Simulation summary

HSE06 hybrid DFT run on SrCa2AuN (space group P4/mmm) finished: calculated band gap = 0.0 eV
r2SCAN meta-GGA run on tantalum vanadium nitride TaVN2 (space group P321) finished: calculated band gap = 0.0 eV
HSE06 hybrid DFT run on Br4Rb2Se (space group I4/mmm) finished: calculated band gap = 3.0 eV
HSE06 hybrid DFT run on Cu2ZnSnS3Se (space group P1), -1% uniaxial strain along [010] finished: calculated band gap = 1.2 eV
HISS run on PbCdSn2Se4 (space group P2/m), +1.5% uniaxial strain along [100] finished: calculated band gap = 0.0 eV
LDA (VWN) run on titanium iridium phosphide TiIr5P (space group P4/mmm), lattice fixed to that of TiPt5P finished: calculated band gap = 0.0 eV
HSE03 run on Ge2LaMn2N (space group Cmmm), +1% biaxial strain parallel to (001) finished: calculated band gap = 0.0 eV
HSE06 hybrid DFT run on AlBN2 (space group Pmn2_1) finished: calculated band gap = 5.7 eV